DFT results

Crystal & Space group & System & Functional & Remark & Result \\
\hline
MgZnSSe & R3m & - & HSE06 hybrid DFT & - & calculated bandgap energy 1.46 eV \\
BiSb3SeTe5 & Imm2 & +1.5% biaxial strain in the (001) plane & vdW-DF-cx & - & density of states within about 0.2 eV of the Fermi energy 0.562 states/eV per atom \\
MnReO5 & Pnma, no. 62 & - & PBE+U & - & volume per atom 16.6 Å^3/atom \\
CuSbTe2O8 & Pm & - & DFT (PBEsol) & - & density 4.860 g/cc; mean NN distance 1.902 Å; lattice parameter along the a axis 4.101 Å; lattice constant b 7.057 Å; c-axis length 6.815 Å \\
ordered Mo0.75W0.25S2 & Imm2, no. 44 & +1.5% uniaxial strain parallel to [100] & r2SCAN meta-GGA & doubtful & CBM effective mass 0.60 m0 \\
CoPdSi2 & P2_1, no. 4 & biaxial ε∥ = +2%, (001) plane & SevenNet-0 (machine-learned potential) & - & volume per atom 12.8 Å^3/atom \\
MgSn2ZnO4 & Pmmm, no. 47 & - & DFT (PBE) & doubtful: it relaxed to a cell whose proportions differ from the given one's by over 8% & calculated bandgap energy 0.00 eV \\
HfSnSe4 & Imma, no. 74 & - & r2SCAN meta-GGA & - & enthalpy of formation -0.94 eV per atom \\
MnFe3 & C2/m, no. 12 & biaxial ε∥ = +1%, (001) plane & DFT (PBE) & doubtful & calculated bandgap energy 0.00 eV \\
TaW & R-3m, no. 166 & - & DFT-LDA & doubtful: it includes the strain energy of another functional's geometry & enthalpy of formation -0.06 eV per atom \\
Pb6SiO8 & P6_3mc, no. 186 & in the Sn6SiO8 lattice & DFT (PBEsol) & - & CBM effective mass 0.34 m0 \\
ordered Si0.5Ge0.25Sn0.25 & Cm, no. 8 & (001) in-plane biaxial strain of +1%, no out-of-plane cell relaxation & GFN1-xTB (tight binding) & - & strain energy 2.521 meV per atom; average in-plane stress (σxx + σyy)/2 (tensile > 0) 1.657 GPa \\